{"compound": "OH-terminated α-cristobalite SiO2(101) with 4.9 single Si-OH groups per nm²", "system": "band of the bend of OH bonded to Hf (2 modes per cell) at the reacting site before the step Hf-O-H* + SiH3(NiPr2) → Hf-O-SiH3* + HNiPr2 (earlier: HfCl4 binds at O-H and loses Cl as HCl, then H2O replaces the grafted group's Cl with OH, releasing HCl (three times)), 1.6 nm² cell", "method": "PBEsol", "remark": "such values missed their lab check in r2SCAN+rVV10; less sure, as it couples to atoms that were held", "harmonic vibrational frequency (intensity-weighted average) [1/cm]": 647}
{"compound": "H-covered Si(001)-2×1", "system": "band of the antisymmetric B-H stretch of BH2 bonded to two Ge (one mode per cell) at the reacting site after the step BH3(g) + H* → BH2* + H2(g) (at a surface Ge atom next to Ge), 2.4 nm² cell", "method": "rev-vdW-DF2", "remark": "the product may have lower forms", "harmonic frequency [1/cm]": 2534}